Computed values

Within r²SCAN ΔSCF on r²SCAN+rVV10 geometries, a surface O atom (bonded to 2 Si, and to C of the adsorbate; 1.4 Å below the adsorbate-free surface's top heavy atom) beside intact adsorbed CH2 on α-quartz SiO₂(0001) with a geminal silanol density of 9.7 nm⁻² (at a coverage of 0.70/nm²) (remark: its lab check passed, but had no case like this; at best metastable, as a reacted form is lower) is found to have a core-level O 1s binding energy (from the vacuum level of the adsorbate-free surface, calibrated to one measured line) of 540.10 eV, a core-level O 1s binding-energy shift (relative to the substrate's own line) of 2.09 eV, an initial-state part of the O 1s shift (relative to the substrate's own line) of 2.39 eV and a final-state (screening) part of the O 1s shift (relative to the substrate's own line) of -0.30 eV.

Within r²SCAN ΔSCF on r²SCAN+rVV10 geometries, a surface O atom (bonded to H and 2 Al, and to Al of the adsorbate; 0.1 Å above the adsorbate-free surface's top heavy atom) beside the adsorbed product of the step O-AlMe(OiPr)* + H2O → O-Al(OH)(OiPr)* + CH4 (earlier: AlMe2(OiPr) monomer binds at O-H and loses Me as CH4) on hydroxylated α-Al₂O₃(0001) surface with 15.3 bridging OH groups per nm² (at a coverage of 0.73/nm²) (remark: its lab check passed, but had no case like this; the product may have lower forms) is found to have a core-level O 1s binding energy (from the vacuum level of the adsorbate-free surface, calibrated to one measured line) of 536.82 eV, a core-level O 1s binding-energy shift (relative to the substrate's own line) of 2.58 eV, an initial-state part of the O 1s shift (relative to the substrate's own line) of 1.85 eV and a final-state (screening) part of the O 1s shift (relative to the substrate's own line) of 0.73 eV.